First-principles data

With r2SCAN+rVV10, we obtain for a chemically disordered alloy of InxLa1−xTe (x = 0.5) in Fm-3m, cubic a mean In–Te NN distance of 3.37 Å and a mean La–Te NN distance of 3.24 Å.